Simulation summary

Ce6HoO12 (R-3) by r²SCAN => formation energy from the elements -3.77 eV atom⁻¹
MgSi16O32 (P2/m) by r²SCAN => formation energy from the elements -2.91 eV atom⁻¹
Sc5GeTe5 (C2/m) by r2SCAN+rVV10 => formation energy from the elements -1.35 eV atom⁻¹
V3Te4 (C2/m) by r2SCAN+rVV10 => formation energy from the elements -0.60 eV atom⁻¹
Na3Cd11 (Immm) by r2SCAN+rVV10 => formation energy from the elements -0.05 eV atom⁻¹
α-antimony(III) telluride by r²SCAN => formation energy from the elements -0.13 eV atom⁻¹ [observed: formation enthalpy -56.5 kJ/mol (rhombohedral, 298 K)]
magnesium thiogallate (I-4) by r2SCAN+rVV10 => formation energy from the elements -1.08 eV atom⁻¹
wurtzite-stannite copper zinc silicon selenide by r²SCAN => formation energy from the elements -0.49 eV atom⁻¹
α-BiBO (C2) by HSEsol => formation energy from the elements -2.27 eV atom⁻¹
Fe4Co8Ga3Ge (Pm-3m) by r²SCAN => formation energy from the elements -0.25 eV atom⁻¹
Sr2Sc2(B2O5)(BO3)2 (P-1) by r2SCAN+rVV10 => formation energy from the elements -3.21 eV atom⁻¹
Ge5Te6 (C2/m) by r²SCAN => formation energy from the elements 0.00 eV atom⁻¹